Crystal; Space group; Case; Functional; Remark; Result
Fe5O8; -; film, in (110) orientation,, about 10 Å thick, with S for the outermost O; hybrid DFT (HSE06); doubtful: the run may have ended in a false, metastable or unconverged electronic or spin state; electron affinity 5.67 eV
Ag3Sc2; No. 139; -; DFT (r2SCAN); -; formation energy -0.28 eV per atom
ordered In0.5Ga0.5P0.375As0.625; No. 6; -; AM05; -; "theoretical widest gap near the Fermi level 0.224 eV; theoretical gap between filled and empty levels 0.224 eV"
Mo5V3N8; No. 164; -; optB86b-vdW; -; density of states within about 0.4 eV of the Fermi level 0.493 states/eV per atom
stannite SnZnAg2S4; -; Br on the S site, 1 in 16; hybrid DFT (HSE06); -; "theoretical widest gap near the Fermi level 0.499 eV; theoretical gap between filled and empty levels 0.000 eV"
NiBa2P; No. 160; Sr on the Ba site (site 2 of 2), 1 in 14; DFT (PBEsol); -; substitution energy -0.02 eV
FeY2C2; No. 12; -; DFT (PBEsol); -; lowest optical phonon at the zone centre (negative if imaginary) 130.8 cm⁻¹
FeSc2S4; No. 141; neutral interstitial Cu atom, 28-atom cell; DFT (r2SCAN); -; "density of states within about 0.4 eV of the Fermi level 0.209 states/eV per atom; spin polarisation near the Fermi level -95.36 %; net spin moment of the cell 15 μB; largest spin moment on one atom 3.361 μB"